Pd0.75Ni2.25B in Pnma, orthorhombic, random substitutional alloy by r²SCAN -> mean separation between nearest-neighbor nickel and boron atoms 2.03 Å, mean separation between nearest-neighbor palladium and boron atoms 2.16 Å
(0 0 1)-oriented ScAlO3 perovskite surface in Pnma, orthorhombic, terminated by 2 O over O, from the bulk band edges by HSE06 -> ionization energy 7.7 eV
diamond cubic Si in Fd-3m, Al on Si's site next to N on Si's site by HSE06 -> binding energy Eb for EF at the VBM (positive if bound) 1.60 eV, binding energy Eb for EF at midgap (positive if bound) 1.49 eV, binding energy Eb for EF at the CBM (positive if bound) 0.77 eV, binding energy Eb for neutral pair from neutral constituents (positive if bound) 2.06 eV
(0 1 0)-oriented Na2CuF4 surface in P2_1/c, monoclinic, terminated by F over Na, from the bulk band edges by HSE06 -> CBM depth below vacuum 2.3 eV
(1 1 1)-oriented ordered In1.5Ga0.5O3 surface in Ia-3, cubic, terminated by 3 O over 3 O and 6 O, from the bulk band edges by r²SCAN -> CBM depth below vacuum 5.1 eV
zircon-type HfSiO4, H_{i}–F_{O} by PBE0 -> transition level ε(2+/0) measured from the VBM 4.32 eV
bixbyite In2O3 in Ia-3, cubic, Vac_{O}–C_{O} by PBE0 (remark: the host may rearrange around C_O–v_O(+4)) -> binding energy Eb for C_{O}^{2+} + Vac_{O}^{2+} -> (C_{O}–Vac_{O})^{4+} (positive if bound) -0.12 eV
(0 0 1)-oriented LaMg2Ni surface in Cmcm, orthorhombic, terminated by Mg over LaNi by r²SCAN -> surface energy per unit area 1.0 J/m²